Calculated properties

| compound | case | functional | Se 4p weight in the excess-electron MO of the relaxed anion [%] | N 2p weight in the excess-electron MO of the relaxed anion [%] | O 2p weight in the excess-electron MO of the relaxed anion [%] | H 1s weight in the excess-electron MO of the relaxed anion [%] | rms radius of the added electron's orbital at the anion equilibrium geometry [Å] |
|---|---|---|---|---|---|---|---|
| gaseous Se(NEt2)(OH) | name: (diethylamido)(hydroxo)selenium | ωB97M-V//ωB97X-D3(BJ) | 52 | 20 | 17 | 4 | 1.9 |